DFT results

## 2H-MoS2 (P63/mmc), C on S's site next to Cl on S's site, 2H polytype, at the measured lattice, charge -1, atom: Mo with 1 C at 1.99 Å, 4 S at 2.40 to 2.42 Å and 1 Cl at 2.56 Å, 2.0 Å from the defect
r²SCAN ΔSCF results
remark: such values missed their lab check, which had only other elements
Mo 3d binding energy shift with respect to the pristine bulk: -0.49 eV
initial-state Mo 3d binding-energy shift with respect to the pristine crystal: -0.47 eV
final-state term of the Mo 3d CLS (referenced to the defect-free bulk): -0.02 eV